Computed values

CdSnSe₂ (P4mm) was studied in LDA, where its electronic DOS in a window of about ±0.2 eV centered on the Fermi energy equals 0.217 states/eV per atom and its mean Fermi velocity ⟨vF⟩ equals 4.758 10⁵ m/s.